{"formula": "Co4Ni5Ge", "sg": "Cmmm, No. 65", "xc": "DFT-r2SCAN", "density [g/cm³]": 9.20, "cohesive energy [eV/atom]": 4.68, "states at Fermi level [per eV per atom]": 0.764}
{"formula": "HfVSi", "sg": "Pnma", "xc": "DFT-PBEsol", "bulk modulus [GPa]": 175}